Within HISS, Si-site C complexed with F in the vicinity of the interface between SiO₂ and basal-plane 4H-SiC (d = 5.8 Å into 4H-SiC, interface 1: SiO₂/Si-face 4H-SiC(0001)) (remark: one site in one model; shallow levels aren't counted; includes a wider rearrangement of the stack) is found to have a lowest-formation-energy charge state with the Fermi level at the valence band edge of 4H-SiC of 3 e and a stable charge q for a Fermi energy at the 4H-SiC conduction-band edge of -1 e.